compound	symmetry	case	method	result
Au$_{2}$AgCaBa	#119	-	PBEsol	resistivity times mean free path, ρλ (along c) 13.84 10⁻¹⁶ Ω m²
HgLi$_{2}$SiS$_{2}$Se$_{2}$	#5	-	HSE06	calculated band gap 2.46 eV
A15 Ta3Au	Pm-3n	+1% biaxial strain in the (001) plane, other dimensions held	r2SCAN	mean distance to the nearest neighbour 2.694 Å; shortest distance from Au to its first shell of neighbours 2.920 Å; longest distance from Au to its first shell of neighbours 2.941 Å
silver indium diselenide	#166	ε_[1-100] = +1.5%, uniaxial	r2SCAN+rVV10	density of states within about 0.2 eV of the Fermi level 0.117 states/eV per atom; energy relative to the unstrained cell 0.211 meV/atom; uniaxial stress, positive in tension 0.675 GPa